DFT results

Within r2SCAN, YPt2Ge [No. 62] is found to have a current spin polarization (I_maj − I_min)/(I_maj + I_min) of 0.00 %, a ħω_p (minimum over directions) of 2.12 eV, a free-carrier plasma frequency along the direction where it is highest of 3.10 eV, a ρλ of 29.2 10⁻¹⁶ Ω m², a ρ_0λ along the optimal transport axis of 23.1 10⁻¹⁶ Ω m² and a ρλ along the worst axis of 44.7 10⁻¹⁶ Ω m².

Within Boltzmann equation in PET-MAD, on a structure that the potential relaxed and DFT didn't, Ag2CdGeTe4 [No. 121] (temperature: 300) (remark: without scattering by electrons) is found to have an average lattice thermal conductivity at 300 K from the Boltzmann transport equation with a machine-learned potential of 1.31 W/mK, a lattice thermal conductivity (LTC) along the highest-LTC direction, MLFF-based BTE, 300 K of 1.33 W/mK, a MLIP-BTE phonon thermal conductivity at 300 K, minimised over all directions of 1.27 W/mK, a κ_ph anisotropy ratio (max/min, 300 K, MLFF + BTE) of 1.05, an average isotopically pure lattice thermal conductivity at 300 K (BTE, machine-learning potential) of 1.32 W/mK and a κ_lat (a axis, 300 K, MLIP-BTE) of 1.33 W/mK.

Within r²SCAN+U, Sr2FeAl3O8 [No. 4] (remark: the magnetic order is undecided) is found to have a max. atomic moment of 3.77 μ_B, a spontaneous magnetization of 0.00 T and a FM stabilisation energy against the most favourable competing order of 0.0 meV per magnetic atom.

As6O6S2 [No. 2] was studied in r2SCAN, where its magnetization M equals 0.00 μB per atom.

Within r²SCAN+rVV10, the (101) surface of MnP-type PtGe [Pnma] is found to have an E_vac − E_F of 5.07 eV.

Within r2SCAN, calcium metagermanate wollastonite is found to have a lattice contribution to the thermal conductivity at 300 K, maximized over direction (Boltzmann equation, r2SCAN functional) of 3.07 W/mK.

NbMn2Ni9 [No. 123] was studied in r2SCAN, where its density equals 8.79 g cm⁻³, its energy above the convex hull of competing phases equals 36 meV/atom, its E_coh per atom equals 4.76 eV atom⁻¹ and its electronic density of states at the Fermi level N(E_F) equals 0.60 per eV per atom.

Y3CSe2 [No. 164] was studied in rev-vdW-DF2, where its density equals 5.73 g cm⁻³, its energy above the convex hull of competing phases equals 40 meV/atom and its electronic density of states at the Fermi level N(E_F) equals 0.28 per eV per atom.

Within r2SCAN, Zn3BeTe4 [No. 121] is found to have a G-modulus of 29 GPa and a Young's modulus E of 73 GPa.

HfSnO4 [P2/c] was studied in r2SCAN, where its formation enthalpy equals -2.81 eV atom⁻¹.

ScFe2B2 [No. 65] was studied in r2SCAN, where its V/N equals 10.5 Å³ per atom.

La2InN [No. 63] was studied in a learned potential, harmonic, on a structure that the potential relaxed and DFT didn't, where its lowest Γ-point optical phonon frequency from a machine-learned potential (negative if imaginary) equals 56 cm-1, its ω_max(Γ) (MLIP, no LO-TO splitting) equals 334 cm-1, its minimum phonon frequency over cell-doubling q-points with a machine-learned interatomic potential (negative values denote imaginary frequencies) equals -8 cm-1, its MLIP minimum phonon frequency ω_min (negative if imaginary, otherwise 0) equals -8 cm-1 and its highest phonon wavenumber calculated with a machine-learning force field equals 384 cm-1.

Within r2SCAN, Sc2BeSi3 [No. 191] is found to have a formation enthalpy of -0.58 eV atom⁻¹.

GeNbTe6 [No. 6] was studied in r²SCAN+rVV10, for the best-conducting or the mean polarisation (remark: above a zero of ε1 at 0.83 eV that is too damped to count), where its lowest plasmon energy ħω_p (highest-conductivity or averaged polarization) equals 17.43 eV.

Zr2As3Se [No. 99] was studied in r2SCAN, where its density equals 6.90 g cm⁻³, its energy above the convex hull of competing phases equals 37 meV/atom, its E_coh per atom equals 4.83 eV atom⁻¹ and its electronic density of states at the Fermi level N(E_F) equals 0.20 per eV per atom.

Within strained cells' stresses (r²SCAN), Ag2AlBSe4 [No. 82] is found to have a longitudinal elastic modulus (AMSET input) of 92 GPa.

Within r2SCAN, hexagonal YGaO3 [No. 185] is found to have a G-modulus of 80 GPa and a Young's modulus E of 208 GPa.

Zr3Cd2O [No. 213] was studied in r²SCAN+rVV10, where its density equals 8.06 g cm⁻³, its energy above the convex hull of competing phases equals 24 meV/atom, its E_coh per atom equals 4.98 eV atom⁻¹ and its electronic density of states at the Fermi level N(E_F) equals 0.65 per eV per atom.

A (110) slab of CuMg2AlSe4 [No. 121] was studied in r2SCAN, where its surface energy γ equals 0.51 J m-2.

Within r2SCAN, Ti3PdC2 [No. 194] is found to have a formation enthalpy of -0.86 eV atom⁻¹.

CaAs [No. 189] was studied in r2SCAN, where its maximum zone-center phonon frequency without the nonanalytic correction equals 249 cm-1, its lowest optical phonon frequency equals 91 cm-1 and its frequency of Ca vibrating in phase with its periodic images equals 182.3 cm-1.

As measured, Ca2Si (Pnma) has a band gap of 0.9 eV (298 K) and a band gap of 0.9 eV (298 K, from conductivity slope or optical absorption edge, not stated which). orthorhombic dicalcium silicide was studied in QSGW with the vertex, where its fundamental gap from vertex-corrected quasiparticle self-consistent GW equals 0.65 eV and its minimum direct band gap from QSGW with vertex corrections equals 0.65 eV.

Mg2HgZnSe4 [No. 121] (temperature: 300, mass of: Zn, mass: 112.4) was studied in Boltzmann equation in r²SCAN+rVV10, with Zn's mass set to 112.4, where its average lattice thermal conductivity at 300 K (BTE, r2SCAN) with the atomic mass of one element changed equals 2.30 W/mK, its largest principal value of the r2SCAN BTE lattice thermal conductivity tensor at 300 K with the mass of one element artificially altered equals 2.58 W/mK, its smallest principal component of the lattice thermal conductivity tensor at 300 K from the Boltzmann transport equation with r²SCAN and a modified mass for one element equals 1.75 W/mK, its κ_L,max/κ_L,min at 300 K (r²SCAN, BTE, mass of one element modified) equals 1.48, its isotopically pure average lattice thermal conductivity at 300 K (r2SCAN, BTE, one element's mass changed) equals 2.35 W/mK and its average frequency-normalised phonon broadening at 300 K from Boltzmann transport in r2SCAN with a modified mass for one element equals 2.04 %.

ScCoGa3 [No. 221] was studied in r2SCAN, where its rms Fermi velocity equals 3.17 10⁵ m/s, its unscreened plasma frequency along a equals 2.54 eV, its ħω_p,b equals 2.54 eV and its ħω_p,c equals 2.54 eV.